Computed values

Na₂HgGeSe₄ in I-42m; HSE06 hybrid DFT; calculated band gap: 1.98 eV